Calculated properties

At the PBE0-D3(BJ)//ωB97X-D3(BJ) level, gaseous WF5Cl (name: chloropentafluorotungsten) (remark: not checked against measurements) shows a vertical ionisation energy (VIE) of 12.83 eV, an AIE of 11.61 eV, a vertical electron affinity EA_v of 2.96 eV, an EA_adiab of 3.31 eV and a vertical detachment energy of the anion of 3.77 eV. According to r2SCAN with spin–orbit coupling, bct indium (remark: not checked against measurements) has a ρ₀λ product along a (constant mean free path approximation) of 7.68 ×10⁻¹⁶ Ω m², a product of bulk resistivity and electron mean free path for current along c, with constant mean free path of 7.20 ×10⁻¹⁶ Ω m² and a product of bulk resistivity and electron mean free path, averaged over current directions, with constant mean free path of 7.52 ×10⁻¹⁶ Ω m². According to r2SCAN+rVV10, the reaction O-H* + MoOF4 → O-MoOF3* + HF on OH-terminated amorphous Al2O3 (7.2 OH nm⁻²) (surface cell area 1.11 nm²) (remark: one patch of a glass that a learned potential made; other bonds change too; the slab has a lower form) has a Mo–O bond length of the newly formed bond in the product of 1.77 Å. At the CCSD(T)//ωB97X-D3(BJ) level, gaseous AlMeCl (name: chloro(methyl)aluminium) (remark: not checked against measurements) shows a vertical ionisation energy (VIE) of 7.82 eV, a vertical electron affinity EA_v of 1.21 eV, an EA_adiab of 1.59 eV and a vertical detachment energy of the anion of 1.94 eV.